TiAu4 (No. 87) was studied in optB88-vdW, where its formation enthalpy equals -0.32 eV per atom.